Simulation summary

Within r2SCAN+rVV10, orthorhombic MgS₃Zn₂ (space group Cmc2₁) is found to have a density of 3.41 g cm⁻³, an energy relative to competing phases of 28 meV atom⁻¹ and a cohesive energy (E_coh) of 3.59 eV atom⁻¹.

Within r2SCAN+rVV10, orthorhombic AgGaHg₂S₄ (space group Pmn2₁) is found to have a net magnetization of 0.00 Bohr magnetons per atom.

Within r2SCAN, tetragonal AlCo₂Fe₂(103) surface (space group I4/mmm) is found to have an E_surf of 2.79 J/m2.

tetragonal BC₂Sc₂ (space group I4/mmm) was studied in PBEsol, where its volume per atom equals 11.5 Å3/atom.

tetragonal AgBa₂InO₄ (space group P4/mmm) was studied in r2SCAN, where its theoretical bandgap energy equals 1.69 eV.

B2 PtSc(211) surface was studied in r2SCAN, where its E_vac − EF equals 3.41 eV.

A dilute Cr solute in orthorhombic NbRe (space group Cmmm) was studied in r2SCAN, where its solution energy of Cr equals 0.60 eV, its enthalpy of solution of Cr at saturation equals 0.60 eV and its change in supercell volume due to one Cr atom equals -2.6 Å^3.

Within G0W0 with spin-orbit coupling, monoclinic HgSe₃Zn₂ (space group Cc) is found to have a theoretical bandgap energy of 1.41 eV.

trigonal CO₂Ti₆ (space group P3̄1m) was studied in r2SCAN, where its B0 equals 196 GPa.

The neutral point defect V_I in tetragonal I₆SnTl₄ (space group P4/mnc) was studied in r2SCAN+rVV10 (remark: unsure), where its change in net magnetic moment per vacancy equals 0.00 μ_B.

Within r2SCAN, tetragonal Cu₂O₄Sr (space group I4₁/a) is found to have a net magnetization of 0.00 Bohr magnetons per atom.

chalcopyrite AgGaTe₂ was studied in HSE06 with spin-orbit coupling, where its HSE06 direct–fundamental gap difference including SOC equals 0.00 eV and its SOC-induced band gap narrowing (HSE06) equals 0.23 eV.

cubic O₄TiV₂(130) surface (space group Fd3̄m) (on: cation) was studied in r2SCAN+U (remark: with the H2O split), where its energy change upon H₂O adsorption on a metal or metalloid ion equals -2.77 eV and its relative energy of adsorption ΔEad(H₂O) − ΔEad(NH₃) at a surface metal or metalloid ion equals -1.33 eV.

orthorhombic GaGeHf(010) surface (space group Cmcm) (sites: 1) was studied in RPA, on RPBE's structures, where its RPA adsorption energy of O equals -1.00 eV.

monoclinic Li₅O₅Ta (space group C2/m) (start: r²SCAN) was studied in GW (G₀W₀@r2SCAN), where its theoretical bandgap energy equals 6.44 eV.

Within r2SCAN+U, orthorhombic AlF₅Mn (space group Cmcm) is found to have a B0 of 96 GPa.